First-principles data

## TiNbMo4Ru2 (space group R-3m), (10-10) surface, 6.4 Å film
HSE06 hybrid DFT results
remark: doubtful: it includes the strain energy of another functional's geometry
surface energy σ: 2.75 J m⁻²

## CoAl (cobalt aluminide) (space group P3m1), (112̄0) facet, 8.0 Å slab
HSE06 hybrid DFT results
remark: doubtful: it includes the strain energy of another functional's geometry
surface energy σ: 1.61 J m⁻²

## Pd₄PtMg (010) surface (space group Cmmm), 5.8 Å slab
MACE-MPA-0 (machine-learned potential) results
surface energy σ: 1.57 J m⁻²

## NaKRbSb (110) surface (space group F4̄3m), 5.8 Å slab
PET-OMat-S (machine-learned potential) results
surface energy σ: 0.12 J m⁻²

## Al₃Co₂Ti (110) surface (space group P4/mmm), 4.0 Å slab
MACE-MPA-0 (machine-learned potential) results
surface energy σ: 1.94 J m⁻²

## AlZr₄ (001) surface (space group I4/m), 6.4 Å slab
GGA-PBEsol results
surface energy σ: 1.68 J m⁻²

## KHS (potassium hydrosulfide) (space group R3m), (112̄0) facet, 7.4 Å slab
mBEEF results
surface energy σ: 0.26 J m⁻²

## AgBS₂ (001) surface (space group C2/c), 11.6 Å slab
BEEF-vdW results
remark: doubtful: it includes the strain energy of another functional's geometry
surface energy σ: 0.29 J m⁻²

## CuCoTi₂ (110) surface (space group Fm3̄m), 8.4 Å slab
EAM (force field) results
surface energy σ: 1.65 J m⁻²

## SnCuAg₂ (100) surface (space group Pmmn), 9.2 Å slab
r2SCAN meta-GGA results
surface energy σ: 0.73 J m⁻²

## FeMnGe (010) surface (space group Pmmn), 9.4 Å slab
HSE12s results
remark: doubtful: it includes the strain energy of another functional's geometry
surface energy σ: 0.95 J m⁻²

## Mn₃Si (trimanganese silicide) (space group Pmmn), (100) facet, 4.1 Å slab
HISS results
remark: doubtful: it includes the strain energy of another functional's geometry
surface energy σ: 0.96 J m⁻²

## Rb2SbF5 (space group Cmcm), (001) surface, 16.9 Å film
r2SCAN+D4 results
remark: doubtful: it includes the strain energy of another functional's geometry
surface energy σ: 0.33 J m⁻²

## MgV₂O₆ (magnesium metavanadate) (space group C2/c), (001) facet, 10.8 Å slab
OFR2 results
remark: doubtful: it includes the strain energy of another functional's geometry
surface energy σ: 0.91 J m⁻²

## PbO₂ (lead dioxide) (space group Pnma), (001) facet, 14.1 Å slab
AM05 results
remark: doubtful: it includes the strain energy of another functional's geometry
surface energy σ: 1.00 J m⁻²

## LaAuIn (space group Pnma), (110) surface, 8.1 Å film
r2SCAN+SOC results
remark: doubtful: it includes the strain energy of another functional's geometry
surface energy σ: 1.09 J m⁻²

## ZrKF₅ (001) surface (space group Immm), 9.1 Å slab
SevenNet-l3i5+D3(BJ) (machine-learned potential) results
surface energy σ: 0.26 J m⁻²

## Ag₂Au₅Pd₂ (001) surface (space group C2/m), 8.1 Å slab
HISS results
remark: doubtful: it includes the strain energy of another functional's geometry
surface energy σ: 1.12 J m⁻²

## OsPuB₄ (010) surface (space group Cmmm), 4.7 Å slab
optPBE-vdW results
remark: not the ground state; doubtful: it includes the strain energy of another functional's geometry
surface energy σ: 2.77 J m⁻²

## Si₄C₃Ge (110) surface (space group Pmc2₁), 8.6 Å slab
PET-MAD-S 1.6 (machine-learned potential) results
surface energy σ: 1.53 J m⁻²

## CuAl3 (space group R-3m), (11-20) surface, 5.6 Å film
optB86b-vdW results
remark: doubtful: it includes the strain energy of another functional's geometry
surface energy σ: 1.17 J m⁻²

## Sn₂Se₃ (tin sesquiselenide) (space group Pnma), (001) facet, 7.1 Å slab
MS1 results
remark: doubtful: it includes the strain energy of another functional's geometry
surface energy σ: 0.04 J m⁻²

## AlIrZrMg (110) surface (space group F4̄3m), 9.0 Å slab
vdW-DF-cx results
remark: doubtful: it includes the strain energy of another functional's geometry
surface energy σ: 1.92 J m⁻²

## YLi₃As₂ (112̄0) surface (space group P3̄m1), 12.6 Å slab
GGA-PBEsol results
surface energy σ: 0.96 J m⁻²